First-principles data

1. fluorinated α-Al2O3(0001), with 15.3 bridging F per nm², after replacing 2.2 O per nm² by 2 F each, cell area 1.37 nm²: RPBE//r2SCAN+rVV10 (remark: a rebuilt layer, which a real surface needn't reach) ΔE_vac vs. the unmodified surface (referenced to the potential deep in the slab) 0.58 eV
2. surface step Ni(CH2CHCH)(ads) → Ni(ads) + CH2CHCH(ads) on NiAl(110) with mixed Al/Ni termination: rev-vdW-DF2 (remark: this method missed its lab check) activation energy (Ea) relative to the adsorbed reactant state 0.89 eV
3. amorphous In-Ga-Zn oxide (In:Ga:Zn = 10:1:1), Zn atom (bonded to 4 O; 3.53 Å from the defect) at interstitial H (charge -1; as H on metal; nearest metals In at 1.9 Å, In at 1.9 Å, In at 2.4 Å, Zn at 2.7 Å and In at 3.0 Å): HSE06 on r2SCAN geometries (remark: such values missed their lab check; a learned potential made the glass; usually not the lowest form at this charge; the sign means little, as η is near 1) zinc-67 quadrupolar coupling C_Q 22.9 MHz
4. reaction 7/12 WSi2(s) + SiH3N(CH3)2(g) → 1/4 Si3N4(s) + 17/12 SiC(s) + 7/12 WC(s) + 9/2 H2(g): r2SCAN+rVV10//rev-vdW-DF2 (remark: not checked against measurements) reaction energy from total electronic energies -1.62 eV, reaction free energy at 200 °C with each gas at 1 bar -3.89 eV, reaction free energy at 300 °C with each gas at 1 bar -4.21 eV, reaction free energy at 400 °C with each gas at 1 bar -4.55 eV
5. amorphous HfO2 film surface with an areal OH density of 6.7/nm², reaction O-H* + HfCl4 → O-HfCl3* + HCl at a full inhibitor layer of 2,2,6,6-tetramethyl-3,5-heptanedione (enol) (bound by Hthd + OH* → C11H19O2* + H2O; 1.7 per nm²), less one molecule per cell,, 1.19 nm² slab cell, gas phase at 10 Pa: transition-state theory on ωB97M-V//r2SCAN+rVV10 (remark: not checked against measurements; an unconfirmed saddle; one patch of a glass that a learned potential made; with estimated vibrations) Arrhenius activation energy for reaction from the adsorbed state (250 °C) 0.79 eV, log k (base 10, k in s⁻¹) for the surface reaction from the adsorbed state at 250 °C 5.5, log10 of the reaction probability at 250 °C 0.0
6. gas-phase reaction Rh(C5Me5)(CO)2 + H2 → RhH(CO)2 + C5Me5H: ωB97M(2)//PBE0-D3(BJ) (remark: not checked against measurements) heat of reaction at 298 K (ΔH, negative if exothermic) 215.6 kJ/mol
7. β-Si3N4(0001) (6.0 NH2/nm², 6.0 NH/nm²), F atom (bonded to Ti; accepting an H bond from N; one of 2 alike) of intact adsorbed TiF4, adsorbate coverage of 0.67 per nm²: r2SCAN ΔSCF on r2SCAN+rVV10 geometries (remark: its lab check passed, but had no case like this) F 1s binding energy (referenced to the vacuum level of the adsorbate-free surface, calibrated to one measured line) 689.23 eV
8. titanium disilicide (TiSi2) (No. 70), C atoms randomly occupying interstitial sites, defect-to-lattice-site ratio 6.2:100, frozen ions, orientationally averaged: r2SCAN + Kubo-Greenwood on PBEsol geometries (remark: not checked against measurements; a cell changed shape, which a film might not allow) residual (zero-temperature) resistivity 128 micro-ohm cm, concentration-normalised residual resistivity of the defects 21 μΩ cm per % of sites
9. amorphous InGaZnO4 (cooled at 3 K/ps), Zn atom (bonded to 4 O; 2.32 Å from the defect) at interstitial H (charge +1; as a hydroxyl; nearest metals Zn at 2.3 Å, Ga at 2.4 Å, In at 2.5 Å, In at 2.8 Å and Zn at 3.0 Å): r2SCAN (remark: not checked against measurements; a learned potential made the glass; includes a lasting rearrangement of the glass; without the cell's charged background, about 0.2 eV higher per unit of positive charge; with the core hole its sign may differ) Zn 1s BE shift (initial state only) vs. mean Zn BE of the defect-free film -0.41 eV, initial-state zinc 1s core-electron binding energy minus that of the same atom without the defect 0.04 eV
10. elementary step CNH2* + * → CNH* + H* on Ir(111): rev-vdW-DF2 (remark: not checked against measurements) reaction energy for separately adsorbed reactants and products 0.50 eV
11. amorphous 5:1:3 indium-gallium-zinc oxide, O atom (bonded to 1 Ga and 3 Zn; 3.98 Å from the defect) at interstitial H (charge -1; as H on metal; nearest metals Zn at 1.7 Å, Zn at 1.8 Å, Zn at 1.9 Å, In at 3.3 Å and In at 3.3 Å): r2SCAN (remark: not checked against measurements; a learned potential made the glass; usually not the lowest form at this charge; without the cell's charged background, about 0.2 eV higher per unit of positive charge; with the core hole its sign may differ) O 1s BE shift (initial state only) vs. mean O BE of the defect-free film 0.29 eV, initial-state oxygen 1s core-electron binding energy minus that of the same atom without the defect -0.27 eV
12. silicon (Si), point defect Ru(i), charge +1, spin 1/2, about D2d symmetry, nucleus: Si with 4 Si at 2.36 Å, 6.11 Å from the atom with the most spin, mean of 8 alike: HSE06 (remark: the isotropic part lacks core polarization) weakest principal silicon-29 hyperfine coupling -0.82 MHz, ²⁹Si hyperfine parameter A2 (principal values ordered by magnitude) -0.92 MHz, largest-magnitude principal value of the ²⁹Si hyperfine tensor -2.59 MHz
13. layered hexagonal (held flat) AlN with Hf on 8.33% of the cation sites and C on 8.33% of the anion sites, stress-free, one quasi-random Al44Hf4C4N44 cell: r2SCAN+rVV10 (remark: not checked against measurements) energy above the wurtzite phase 188.2 meV per formula unit
14. the reaction CCHCHCHCC* → CCHCCHCC* + H* on Ru(10-15): r2SCAN+rVV10//rev-vdW-DF2 (remark: the same calculation in rev-vdW-DF2 missed its lab check; the barrier may be far too high, as the path may not begin at the reactant's lowest pose) activation energy (Ea) relative to the adsorbed reactant state 1.46 eV
15. short-circuited metal-ferroelectric-metal capacitor with (001)-oriented Pca21 ZrO2 and CoAl(110) electrodes, 8 cation layers thick, CsCl-type CoAl strained to match the film, abrupt interfaces, single domain, polarization referenced to cubic fluorite: spin-polarized r2SCAN+rVV10 on geometries relaxed without spin (remark: the same calculation in HSE06 missed its lab check; the electrode is strained by up to 6.5%; sensitive to spin) n-type Schottky barrier with polarisation pointing away from the interface 1.25 eV, EC − EF at the interface that the polarisation points towards 2.13 eV, p-type Schottky barrier with polarisation pointing away from the interface 3.17 eV, p-type Schottky barrier with polarisation pointing towards the interface 2.29 eV
16. CH3Br_ads on molybdenum (110): detailed balance with unit sticking on optB88-vdW//rev-vdW-DF2 (remark: the same calculation in rev-vdW-DF2 missed its lab check on binding energies) desorption rate constant at 200 °C, log10(k/s⁻¹) 5.8, desorption rate constant at 300 °C, log10(k/s⁻¹) 7.4, desorption rate constant at 400 °C, log10(k/s⁻¹) 8.5
17. amorphous SiO2 film surface with an areal OH density of 4.1/nm², reaction [C5H13O2Si]* + Ru(dmbd)(CO)3 → [C5H13O2Si]Ru(dmbd)(CO)2* + CO (Ru(dmbd)(CO)3 = tricarbonyl(2,3-dimethylbutadiene)ruthenium) at a full inhibitor layer of trimethoxy(propyl)silane (bound by Si(nPr)(OMe)3 + H* → SiC5H13O2* + CH4O; 2.8 per nm²), less one molecule per cell,, supercell area of 1.45 nm²: r2SCAN+rVV10 (remark: not checked against measurements; an unconfirmed saddle; one patch of a glass that a learned potential made; the slab has a lower form) apparent activation energy relative to the separated reactants 1.10 eV, activation energy from the adsorbed state 2.00 eV
18. pair of neutral Zn and Rh atoms in vacuum, lowest electronic state found, interaction energy divided by the bare nuclear Coulomb repulsion: scalar-relativistic r2SCAN (remark: not checked against measurements) screening function χ at an internuclear separation of 0.3 Å 0.131, screening function χ at an internuclear separation of 0.35 Å 0.103, screening function χ at an internuclear separation of 0.4 Å 0.0814, screening function χ at an internuclear separation of 0.45 Å 0.0659, screening function χ at an internuclear separation of 0.5 Å 0.0534, screening function χ at an internuclear separation of 0.6 Å 0.0333
19. unsupported (011) nanosheet comprising 8 cationic layers of orthorhombic Pca21-ZrO2, polar axis [001], coverage of 1 H2O per 38 Å² on each face, with 1 H⁺ per 38 Å² shifted from the positive face to the negative face: r2SCAN+rVV10 (remark: not checked against measurements) ⟨M–O⟩ bond length of 2-coordinated O at the positive polar (P⁺) termination 1.99 Å, avg. Bader charge of O (CN = 2, +P surface) -1.26 e, ⟨M–O⟩ bond length of 3-coordinated O at the positive polar (P⁺) termination 2.11 Å, avg. Bader charge of O (CN = 3, +P surface) -1.30 e, average M–OH bond length for OH attached to 1 metal center at the P+ surface 1.94 Å, average net Bader charge of 1-fold cation-coordinated OH at the positive polar surface -0.64 e
20. wurtzite beryllium oxide, point defect N(O), defect charge of -1: PBEsol minimum principal value of the onsite force-constant tensor Φii of the nitrogen atom 28.1 eV/Å², on-site force constant of N along the intermediate principal axis 29.2 eV/Å², on-site IFC of N (stiffest axis) 29.2 eV/Å²
21. reaction Ta((CH3)3CN)(N(CH3)2)2* → Ta(N(CH3)2)2* + (CH3)3CN* on Al-terminated Al3Ta(110): r2SCAN+rVV10//rev-vdW-DF2 (remark: this method puts whole depositions too far uphill) reaction energy for separately adsorbed reactants and products 0.44 eV
22. zinc-blende AlP (F-43m), Ga on Al's site, neutral: HSE06 (partly with r2SCAN force constants) + T-matrix (remark: not checked against measurements) frequency of resonant phonon scattering 3.1 THz
23. the gas-phase reaction Hf(NCO)4 → Hf(NCO)3 + NCO: PBE0-D3(BJ) length of the Hf-N bond to the dissociating ligand before dissociation 2.006 Å, summed Wiberg-Mayer bond order to the departing ligand 0.88, relaxed force constant of the dissociating bond 334 N/m, sum of Bader atomic charges over the leaving ligand in the reactant -0.66 e, unrelaxed electronic dissociation energy 554 kJ/mol
24. amorphous In-Ga-Zn oxide (In:Ga:Zn = 3:1:1), In atom (bonded to 6 O at 2.11 to 2.29 Å), defect-free, quenched sample 4: LAK on r2SCAN geometries (remark: such values missed their lab check, which had only other elements; a learned potential made the glass) ¹¹⁵In quadrupolar coupling constant C_Q 128 MHz
25. the gas-phase dissociation AlCl2(OCH2CF3) → AlCl(OCH2CF3) + Cl: B2GP-PLYP-D3(BJ)//ωB97X-D3(BJ) (remark: not checked against measurements) dissociation energy at 0 K 5.02 eV
26. SrNiIn4 (No. 63), structure optimized with r2SCAN, axes chosen so that b > c > a: PBEsol specific Sharvin conductance, (001) plane 0.442 ×10¹⁵ S/m², specific Sharvin conductance, (100) plane 0.557 ×10¹⁵ S/m², specific Sharvin conductance, (010) plane 0.369 ×10¹⁵ S/m², specific Sharvin conductance, (110) plane 0.551 ×10¹⁵ S/m², specific Sharvin conductance, (101) plane 0.529 ×10¹⁵ S/m², specific Sharvin conductance, (011) plane 0.444 ×10¹⁵ S/m²
27. Ga_i in amorphous Si2N2O, defect charge +3, EF at mid-gap, mean over cells (lowest-energy site in each): r2SCAN+rVV10 on r2SCAN geometries (remark: not checked against measurements; a learned potential made the glass; the guest binds to a flaw of the glass in some cells) solution energy with bulk gallium as the reference state 4.74 eV, insertion energy relative to an isolated Ga atom 1.71 eV
28. native copper oxide, modeled as Cu2O(100) with 5.6 bridging OH groups per nm², versus amorphous SiO2 with 4.1 OH groups per nm², initial uptake of MoCl5 after the inhibitor bis(dimethylamino)dimethylsilane (100 Pa; a layer with a one-molecule gap in each cell wherever it stays), precursor pressure at the surface 10 Pa: transition-state theory on r2SCAN+rVV10 (no better than guessing on published processes) (remark: this method missed its lab check on sticking probabilities; first steps on ideal surfaces, not a film's selectivity; one patch of a glass that a learned potential made; the slab has a lower form; this approach missed its lab check on selectivity; uptake on oxidised Cu may be too high) log₁₀(r(oxidised Cu)/r(SiO2)), T = 250 °C 4.9
29. [Cu(HSO4)(H2O)3] = [Cu(SO4)(H2O)2]⁻ + H2O + H⁺ in water, ligand, in any protonation state: sulfate: r2SCAN-D4/SMD//B3LYP-D4 with 12 explicit outer waters (remark: the same calculation in ωB97M-V/SMD missed its lab check; the method's mean absolute error on like measurements is 2.6 log units; a species often fell apart among outer waters) pKa (25 °C) -1.3
30. wz-ZnS with a cation-site Mg concentration of 8.33%, cell and ions relaxed to zero stress, single Zn44Mg4S48 SQS cell: PBEsol (remark: the same calculation in HSE06 missed its lab check) computed energy gap (counting any defect levels) 2.23 eV
31. gaseous In(OMe)3, name: trimethoxoindium: ωB97M-V//ωB97X-D3(BJ) (remark: not checked against measurements) first vertical ionization energy 9.94 eV, adiabatic IP 8.93 eV, vertical EA 0.23 eV, electron affinity (adiabatic) 1.54 eV, E(neutral) − E(anion) at the anion's equilibrium geometry 2.70 eV
32. bixbyite indium(III) oxide, point defect Fe(In), at the In site with 6 O neighbors (average distance 2.19 Å), spin moment 4 μB in the +1 charge state and 5 μB in the 0 charge state: HSE06 (remark: the host also self-traps holes; such barriers missed their lab check, and real ones can be far lower) classical hole-capture energy barrier from the crossing of the configuration-coordinate curves, initial charge 0 0.00 eV, ΔEb for h⁺ capture (Marcus), initial charge state 0 0.01 eV